beta-Si3N4 [P63/m, #176], +0.5% biaxial strain in the (0001) plane
functional: PET-OMat-S (machine-learned potential)
energy relative to the unstrained cell: 0.873 meV/atom
mean in-plane stress, positive in tension: 2.620 GPa

CsRb2KH4 [P4/mmm, #123], -3% biaxial strain in the (001) plane
functional: N12
energy relative to the unstrained cell: 5.285 meV/atom
mean in-plane stress, positive in tension: -0.981 GPa

Sn7Se5Te2 [R-3m, #166], +4.5% shear strain between [11-20] and [0001]
functional: r2SCAN meta-GGA
energy relative to the unstrained cell: 8.401 meV/atom
shear stress: 2.087 GPa

HfRuIrAl [F-43m, #216], -1% uniaxial strain along [111]
functional: DFT (PBEsol)
energy relative to the unstrained cell: 1.534 meV/atom
uniaxial stress, positive in tension: -3.175 GPa

GeSiC2 [R3m, #160], +3.6% shear strain between [1-100] and [0001]
functional: GFN1-xTB (tight binding)
energy relative to the unstrained cell: 4.226 meV/atom
shear stress: 3.049 GPa

Ba2SnGe [Amm2], +0.75% biaxial strain in the (001) plane
functional: MACE-MPA-0 (machine-learned potential)
energy relative to the unstrained cell: 0.858 meV/atom
mean in-plane stress, positive in tension: 0.496 GPa

Pt3TeS2Se3 [Cm], -2% uniaxial strain along [010]
functional: r2SCAN+D3(BJ)
energy relative to the unstrained cell: 3.216 meV/atom
uniaxial stress, positive in tension: -2.452 GPa

GaB2N2P [I-4m2], +1.2% biaxial strain in the (001) plane
functional: PET-OMat-S (machine-learned potential)
energy relative to the unstrained cell: 3.222 meV/atom
mean in-plane stress, positive in tension: 4.366 GPa